{"compound": "rutile MgF2", "space_group": "P42/mnm", "method": "revPBE+D3", "remark": "the highest polar mode's", "νTO(Γ) [cm⁻¹]": 436}
{"compound": "Li2GeO3", "space_group": "Cmc2_1", "method": "r2SCAN0", "remark": "the highest polar mode's", "νTO(Γ) [cm⁻¹]": 846}
{"compound": "cubic SrTiO3", "method": "LAK", "remark": "the highest polar mode's", "νTO(Γ) [cm⁻¹]": 532}
{"compound": "chalcopyrite ZnSnP2", "space_group": "I-42d", "method": "PBE0", "remark": "the highest polar mode's", "νTO(Γ) [cm⁻¹]": 364}
{"compound": "TiS3", "space_group": "P2_1/m", "method": "r2SCAN0", "remark": "the highest polar mode's", "νTO(Γ) [cm⁻¹]": 603}
{"compound": "zinc-blende MnS", "method": "HSE06+D3", "νTO(Γ) [cm⁻¹]": 301}
{"compound": "cubic ZrO2", "space_group": "Fm-3m", "method": "BLYP", "νTO(Γ) [cm⁻¹]": 201, "measured": "zone-centre TO phonon = 354 cm⁻¹ (fluorite)"}
{"compound": "CsCl-type TlI", "method": "HSE", "remark": "too near zero to be told from an imaginary frequency", "νTO(Γ) [cm⁻¹]": 16.9, "measured": "zone-centre TO phonon = 53 cm⁻¹ (CsCl type, infrared absorption)"}
{"compound": "zinc-blende AlAs", "space_group": "F-43m", "method": "PET-OMat, harmonic, on a structure that the potential relaxed and DFT didn't", "νTO(Γ) [cm⁻¹]": 348, "measured": "zone-centre TO phonon = 361.7 cm⁻¹ (cubic, 298 K, Raman scattering)"}
{"compound": "stibnite Sb2S3", "space_group": "Pnma", "method": "DFT-LDA", "remark": "the highest polar mode's", "νTO(Γ) [cm⁻¹]": 323}
{"compound": "cubic BaF2", "space_group": "Fm-3m", "method": "B3LYP", "νTO(Γ) [cm⁻¹]": 170, "measured": "zone-centre TO phonon = 184 cm⁻¹ (infrared absorption)"}
{"compound": "zinc-blende CuCl", "space_group": "F-43m", "method": "LAK", "νTO(Γ) [cm⁻¹]": 120, "measured": "zone-centre TO phonon = 172 cm⁻¹ (zincblende)"}
{"compound": "LiF", "space_group": "Fm-3m", "method": "vdW-DF2", "νTO(Γ) [cm⁻¹]": 266, "measured": "zone-centre TO phonon = 307 cm⁻¹ (cubic)"}
{"compound": "tetragonal BiOI", "method": "r2SCAN+rVV10", "remark": "the highest polar mode's", "νTO(Γ) [cm⁻¹]": 448}
{"compound": "3R-CuGaO2", "method": "DFT-LDA", "remark": "the highest polar mode's", "νTO(Γ) [cm⁻¹]": 648}
{"compound": "MgAl2O4 spinel", "space_group": "Fd-3m", "method": "DFT-LDA", "remark": "the highest polar mode's", "νTO(Γ) [cm⁻¹]": 678}